We ran PBEsol on a neutral H interstitial in Cu [Fm-3m] (27-atom cell, from the pure elements) and found that its ΔEf is 0.33 eV. When a neutral P-on-In antisite defect (site 2 of 2) in ordered In0.4Ga0.2Al0.4P [Cm, no. 8] (30-atom cell, from the pure elements) is calculated with MACE-MPA-0 (machine-learned potential), the ΔEf is 1.73 eV.